* K2PtS2 (Immm): r²SCAN ΔE<sub>f</sub> -1.12 eV atom⁻¹
* K<sub>3</sub>GeClF<sub>6</sub> (P4/mbm, tetragonal): r²SCAN cell volume per atom 17.5 Å3/atom
* MgIrAl<sub>2</sub> (Cmcm, orthorhombic): GGA-PBEsol theoretical density 6.67 g/cm^3, total density of states (TDOS) at E<sub>F</sub> 0.38 per eV per atom
* LaAuAl<sub>4</sub>Si<sub>2</sub> (R-3m, rhombohedral): phonons alone in PBEsol, at 300 K 300 K mean free path of conduction electrons 14.4 nm
* ZrSiTe (P4/nmm, tetragonal): r²SCAN+D4 ΔE<sub>f</sub> -0.91 eV atom⁻¹
* CsK<sub>2</sub> (P6<sub>3</sub>/mmc, hexagonal): r²SCAN cell volume per atom 90.5 Å3/atom
* BaCu<sub>2</sub>In<sub>3</sub> (P6/mmm, hexagonal): GGA-PBEsol ΔE<sub>f</sub> -0.22 eV atom⁻¹
* TiAs2O7 (C2/c): HSE calculated band gap 4.58 eV
* NH<sub>4</sub>SiH<sub>2</sub>Cl (P-1, triclinic): r²SCAN+rVV10 theoretical density 1.42 g/cm^3, decomposition energy ΔE<sub>d</sub> (compound minus competing phases) 39 meV/atom, cohesive energy 3.21 eV atom⁻¹
* LiZr3N4 (Pm-3m): phonons alone in r²SCAN, at 300 K mean free path of conduction electrons at 300 K with the r2SCAN meta-GGA 9.0 nm
* BaLa7Bi8 (Fm-3m): r²SCAN+rVV10 cell volume per atom 37.3 Å3/atom
* BiInF<sub>6</sub> (R-3, rhombohedral): r²SCAN+rVV10 ΔE<sub>f</sub> -2.68 eV atom⁻¹
* Au<sub>3</sub>OI (R3m, rhombohedral): r²SCAN+rVV10 ΔE<sub>f</sub> 0.08 eV atom⁻¹
* AsSeI (P21/c): r²SCAN+rVV10 calculated Kane energy at the minimum direct band gap 0.56 eV, calculated absorption onset relative to the band gap 0.11 eV
* LiNbO3-type FeGaO<sub>3</sub>: r²SCAN theoretical density 5.85 g/cm^3, decomposition energy ΔE<sub>d</sub> (compound minus competing phases) 41 meV/atom, cohesive energy 5.05 eV atom⁻¹; vs experiment: FeGaO3 (orthorhombic, Pna21): density = 5.53 g/cm³ (single crystal, X-ray density, Ga(2-x)Fe(x)O3 with x near 1, X-ray diffraction)
* TcAgP<sub>4</sub> (C2/m, monoclinic): r²SCAN ΔE<sub>f</sub> -0.25 eV atom⁻¹
* SrInSn (P6<sub>3</sub>mc, hexagonal): phonons alone in PBEsol, at 300 K 300 K mean free path of conduction electrons 3.9 nm
* La<sub>2</sub>Ni<sub>2</sub>Zn (Immm, orthorhombic): r²SCAN theoretical density 7.52 g/cm^3, decomposition energy ΔE<sub>d</sub> (compound minus competing phases) 2 meV/atom, cohesive energy 4.05 eV atom⁻¹, total density of states (TDOS) at E<sub>F</sub> 0.77 per eV per atom
* La<sub>2</sub>H<sub>5</sub> (R-3m, rhombohedral): r²SCAN+rVV10 decomposition energy ΔE<sub>d</sub> (compound minus competing phases) 23 meV/atom, total density of states (TDOS) at E<sub>F</sub> 0.13 per eV per atom
* melonite (NiTe<sub>2</sub>): r²SCAN r2SCAN plasma frequency 4.68 eV, r2SCAN resistivity of a square wire of width 8 nm at 300 K 42.8 μΩ·cm, electrical resistivity due to phonon scattering at 77 K, calculated with Ziman's formula and the r2SCAN functional 5.22 μΩ·cm, temperature coefficient of the phonon-limited resistivity at 300 K in r2SCAN 0.35 % per K, electron transport lifetime τ<sub>tr</sub> at 300 K (Drude model, r2SCAN) 8.6 fs, resistivity anisotropy ρ<sub>max</sub>/ρ<sub>min</sub> 1.08
* KNa<sub>2</sub>S (P-3m1, trigonal): phonons alone in PBEsol, at 300 K 300 K mean free path of conduction electrons 29.7 nm
* ScNiAs (P-62m, hexagonal): HSE calculated band gap 0.00 eV
* NaSr4 (P63/mmc): r²SCAN+rVV10 theoretical density 2.34 g/cm^3, cohesive energy 1.75 eV atom⁻¹
* Sc<sub>2</sub>Ti<sub>3</sub>CN<sub>4</sub> (R-3m, rhombohedral): GGA-PBEsol ω<sub>ln</sub> 44.9 meV, London penetration depth λ<sub>L</sub> in the clean limit 44 nm, coherence length ξ of the defect-free superconductor 1933 nm, λ × mean-squared phonon energy 972 meV²